Calculated properties

Within RPBE//rev-vdW-DF2, CHCHCHC_ads on ruthenium (10-11) (remark: the same calculation in rev-vdW-DF2 missed its lab check) is found to have a ΔE_form (ref. CH4(g) and H2(g)) of 4.15 eV. Within HSE06 hybrid DFT, an interstitial N2 molecule in amorphous InGaZnO4 of low density (5.53 g/cm³) (at a site beside a void where it rests at charge 0 as an N2 molecule, with N bonded to no metal, and N bonded to no metal, Fermi level at the conduction band minimum, against N2 gas) (remark: a learned potential made the glass; not checked against measurements; without dispersion; one site in one model) is found to have a formation energy at charge 0 of 0.12 eV. interstitial O near the interface of SiO2 on Si3N4 (2.9 Å into the amorphous Si3N4 from interface 1, bonded to 2 Si at charge +1, bonded to 2 Si at charge -2, Fermi level at the VBM of amorphous Si3N4, against O2 molecules) was studied in r2SCAN meta-GGA (remark: one site in one model; includes a wider rearrangement of the stack; not checked against measurements), where its formation energy of the defect with charge q = +1 equals -3.29 eV and its formation energy of the defect with charge q = 0 equals -3.36 eV. CH3CH2CH2CH adsorbed on Mo(110) was studied in RPBE//rev-vdW-DF2 (remark: the same calculation in rev-vdW-DF2 missed its lab check), where its ΔE_form (ref. CH4(g) and H2(g)) equals 3.20 eV.